DFT-r2SCAN predicts that La2Zn6Ga3 (space group P-62m) has an ε2 at 3 eV excluding the intraband (Drude) term of 15 and an ε2 at 5 eV excluding the intraband (Drude) term of 8.0. DFT-r2SCAN gives Ag2Na2Se4U (space group C2/m, #12) a μ_U of 2.06 μ_B. DFT-r2SCAN gives Cu2ZnO4 (space group I41/a) a K/μ of 2.59, a compressional wave velocity of 5.92 km/s, a vt of 2.99 km/s, a mean acoustic wave velocity of 3.35 km/s, a TD of 469 K and a minimum phonon thermal conductivity of 1.5 W/(m K). DFT-r2SCAN predicts that AsO6TeTl (space group P312, #149) has a volume of 15 Å3/atom. DFT-r2SCAN predicts that SiTe2Zr4 (space group I4/mcm, #140) has a shear modulus of elasticity of 50.2 GPa, a Young modulus of 126 GPa, a Poisson's ratio (μ) of 0.26, a ρ of 6.86 g/cc, a modulus of hydrostatic compression of 85.3 GPa and a universal elastic anisotropy (AU) of 0.16. DFT-r2SCAN predicts that Be8Os3Ti (space group P3m1, #156) has a R(450 nm) of 54 %, a R(550 nm) of 54 %, a R(633 nm) of 54 % and a R(650 nm) of 55 %. DFT-r2SCAN gives CoRhAs (space group F-43m) a 400–700 nm absorption cross section per volume of a sphere in water in the small-particle limit of 17 μm²/μm³ and a 700–1350 nm absorption cross section per volume of a sphere in water in the small-particle limit of 4.7 μm²/μm³. r2SCAN+U predicts that GaLi2Mn3O8 (space group C2/m, #12) has an E(VB) − E(VB−1) in the spin channel of the valence-band maximum of 1.71 eV. r2SCAN+rVV10 shifted to the HSE06 gap gives Br5Ca4P (space group C2/m, #12) a photon energy at which the direct absorption coefficient reaches 1 μm⁻¹ of 2.91 eV, a computed onset energy in excess of the band gap Eg of 0.03 eV, a photon energy at which the direct absorption coefficient reaches 10 μm⁻¹ of 3.76 eV, an optical absorption coefficient for vertical transitions at a wavelength of 589 nm of 0.00 per μm and an ideal solar conversion efficiency of a 0.5 micron thick PV cell without phonon-assisted absorption of 5.3 %. DFT-r2SCAN predicts that Ba2C3Fr2O9 (space group I213, #199) has a number of electrons in occupied 5p states per Ba atom of 5.9, a DOS-weighted average of E − E_VBM over occupied Ba 5p states of -10.61 eV, a number of electrons in occupied 2p states per C atom of 1.4, a DOS-weighted average of E − E_VBM over occupied C 2p states of -5.73 eV, a number of electrons in occupied 2p states per O atom of 4.9 and a DOS-weighted average of E − E_VBM over occupied O 2p states of -2.82 eV. DFT-r2SCAN predicts that CaSnSr (space group Pnma, #62) has a shear modulus of elasticity of 21.7 GPa, a Young modulus of 53.1 GPa, a Poisson's ratio (μ) of 0.23, a ρ of 3.90 g/cc, a modulus of hydrostatic compression of 31.9 GPa and a universal elastic anisotropy (AU) of 0.22. DFT-r2SCAN gives GaLa2Ru2 (space group Cmce, #64) a real part of the dielectric function at 633 nm of 2.4 and an imaginary part of the dielectric function at 633 nm of 28. DFT-HSE06 predicts that CeO2Sb2UZn2 (space group P4mm, #99) has a computed E_gap of 0.3 eV. r2SCAN+rVV10 gives Hg3O10SeTe2 (space group P21, #4) a convex hull distance ΔE_hull of 40 meV per atom, an atomization energy per atom of 3.21 eV atom⁻¹, a ρ of 7.60 g/cc and a DFT+SOC formation energy of -0.795 eV atom⁻¹. r2SCAN+rVV10 predicts that Cl6HITc (space group P1, #1) has a number of electrons in occupied 4d states per Tc atom of 5.2, a DOS-weighted average of E − E_VBM over occupied Tc 4d states of -3.06 eV, a number of electrons in occupied 1s states per H atom of 0.5, a DOS-weighted average of E − E_VBM over occupied H 1s states of -6.65 eV, a number of electrons in occupied 5p states per I atom of 4.7 and a DOS-weighted average of E − E_VBM over occupied I 5p states of -1.14 eV. DFT-r2SCAN gives perovskite-type BInSc3 a 400–700 nm absorption cross section per volume of a sphere in water in the small-particle limit of 14 μm²/μm³ and a 700–1350 nm absorption cross section per volume of a sphere in water in the small-particle limit of 6.9 μm²/μm³. DFT-r2SCAN gives Ag6Si2O7 (space group P2/c) a mean Bader atomic volume of silver of 17.6 Å^3, a mean Bader atomic volume of silicon of 2.8 Å^3 and a mean Bader atomic volume of oxygen of 12.9 Å^3. r2SCAN+rVV10 gives AlSe3Y (space group Cm, #8) a hole effective mass at 4° from the normal to the bc plane of 0.33 m_0, an effective hole mass along a direction tilted 4° from the c axis of 3.2 m_0 and a hole effective mass along the b axis of 4.2 m_0. r2SCAN+rVV10 gives Cl11KTc2 (space group P-1, #2) a number of electrons in occupied 3p states per K atom of 6.0, an occupied K 3p band center relative to the Fermi level of -12.03 eV, a number of electrons in occupied 4d states per Tc atom of 5.1, an occupied Tc 4d band center relative to the Fermi level of -3.57 eV, a number of electrons in occupied 3p states per Cl atom of 5.3 and an occupied Cl 3p band center relative to the Fermi level of -2.46 eV. DFT-r2SCAN gives Rh6TaZn5 (space group Cmmm, #65) a volume of 14 Å3/atom. DFT-r2SCAN predicts that Cu3Ga3Mg (space group R-3, #148) has a Vzz(Mg) of 2.61 ×10²¹ V/m², a Mg quadrupolar asymmetry parameter ηQ of 0.00, an absolute value of the nuclear quadrupole coupling constant of magnesium of 12.6 MHz, a position of the highest-frequency peak in the magnesium NQR spectrum of 3.77 MHz, a Vzz(Cu) of 2.70 ×10²¹ V/m² and a Cu quadrupolar asymmetry parameter ηQ of 0.43. DFT-r2SCAN predicts that K3S6Sc2U (space group C2/m, #12) has a hole effective mass along the b axis of 9.6 m_0 and a hole effective mass along the a axis of 13 m_0. r2SCAN+rVV10 gives C10H15NO (space group P21, #4) a heat of formation of -0.1 eV atom⁻¹. DFT-HSE06 predicts that Ba2FO3Tm (space group P4/nmm, #129) (remark: 4f levels left out) has a computed E_gap of 5.0 eV.